Computed values

crystal & symmetry & method & real dielectric function ε$_{1}$(633 nm) & imaginary permittivity ε″ at 633 nm \\
\hline
AlAg$_{2}$Mg$_{3}$ & Fd$\bar{3}$m & r2SCAN & -28 & 25 \\
Al$_{2}$Cu$_{3}$Lu & Cmmm & r2SCAN & -2.5 & 14 \\
AlZrPd$_{2}$ & P6$_{3}$/mmc & r2SCAN & 11 & 11 \\
PtPdBaGe$_{2}$ & I$\bar{4}$m2 & r2SCAN & -8.4 & 18 \\
ScCaP & I4/mmm & r2SCAN & 5.9 & 4.6 \\
Ti$_{4}$PdS$_{8}$ & C2/m & r2SCAN & 4.2 & 12 \\
Ga$_{4}$NbTi$_{2}$ & I4/mmm & r2SCAN & 7.1 & 19 \\
Sn$_{3}$Au$_{4}$MgSr$_{2}$ & P$\bar{4}$m2 & r2SCAN & -2.2 & 17 \\
Nb5CrRu4 & P4/mmm & r2SCAN & 7.4 & 38 \\
VBaN$_{3}$ & Cmcm & r2SCAN & 4.7 & 15 \\
Pt$_{5}$Y$_{4}$Ca & P4/mmm & r2SCAN & -6.2 & 12 \\
RhMg$_{2}$Ge & R3m & r2SCAN & -5.7 & 12 \\
InCu$_{6}$Y$_{12}$ & Im$\bar{3}$ & r2SCAN & -2.7 & 16 \\
InLa$_{6}$Se$_{5}$ & C2/m & r²SCAN+rVV10 & 0.64 & 6.1 \\
NiCrCl6 & P-31m & r²SCAN+U+rVV10 & 3.5 & 0.62 \\
SrLaPd4 & F-43m & r2SCAN & -2.6 & 22 \\
Y2Rh5GaB2 & P4/mbm & r2SCAN & 5.0 & 19 \\
Zn$_{13}$Ti & C2/m & r2SCAN & -8.8 & 29 \\
ZnNbZr$_{2}$ & P4/mmm & r2SCAN & 0.45 & 18 \\
BiSn$_{4}$Ba$_{3}$ & I4/mcm & r2SCAN & 1.7 & 15 \\
La2RhAu3Ga4 & P-4m2 & r2SCAN & -3.7 & 18 \\
DyZn5 & P6/mmm & r2SCAN & 3.9 & 23 \\
La2Au2Zn & C2/m & r2SCAN & -9.8 & 14 \\
BiPdSr & P$\bar{6}$m2 & r²SCAN+rVV10 & 9.7 & 2.7 \\
Ca3Zn8In3 & Immm & r2SCAN & -16 & 24 \\
SnGa$_{3}$Ba$_{2}$ & Pmm2 & r2SCAN & -0.58 & 17 \\
ThNi5 & P6/mmm & r2SCAN & -7.9 & 29 \\
PdCeAs & P6$_{3}$/mmc & r2SCAN & 7.3 & 23 \\
NbV2W & P4/mmm & r2SCAN & 1.9 & 25 \\
YPS & P4/nmm & r2SCAN & -2.1 & 5.8 \\
AlPd$_{2}$ScSr & I$\bar{4}$m2 & r2SCAN & -4.9 & 15 \\
Al$_{4}$AuNiY$_{2}$ & Amm2 & r2SCAN & -0.78 & 26 \\